Computed values

[r2SCAN meta-GGA] (130)-oriented CrNb₄C₄ surface (I4/m): surface energy σ = 2.03 J/m2
[r2SCAN meta-GGA] (10-11)-oriented Mn₃Ti₃Ge₂Si surface (P-62m): surface energy σ = 2.08 J/m2
[r2SCAN meta-GGA] (010)-oriented monoclinic molybdenum dioxide surface (P2₁/c): surface energy σ = 1.68 J/m2
[r2SCAN meta-GGA] (321)-oriented RuMn₃Nb₁₂ surface (Pm-3m): surface energy σ = 2.49 J/m2
[r2SCAN meta-GGA] (001)-oriented GaSc₂Sr₂BaLiAs₂O₅ surface (I-4m2) (remark: may be polar): surface energy σ = 1.11 J/m2
[r2SCAN+rVV10] (331)-oriented BiBaCs surface (F-43m): surface energy σ = 0.29 J/m2
[DFT (PBEsol)] (0001)-oriented Ni₉ZrHf₂ surface (P-3m1), without spin polarization: surface energy σ = 2.13 J/m2
[r2SCAN meta-GGA] (11-22)-oriented hexagonal Laves phase Fe₂Hf surface: surface energy σ = 2.57 J/m2
[r2SCAN meta-GGA] (311)-oriented Sn₄Pd₄VHf₃ surface (P-43m): surface energy σ = 1.69 J/m2
[r2SCAN meta-GGA] Zr9CoPd8CuPb9 (I-4m2), (110) surface: surface energy σ = 1.43 J/m2
[r2SCAN meta-GGA] (110)-oriented AlInMnCrTi₄ surface (Pmm2): surface energy σ = 1.93 J/m2
[DFT (PBEsol)] (120)-oriented Ni₂FeGe₃ surface (Pnma): surface energy σ = 1.79 J/m2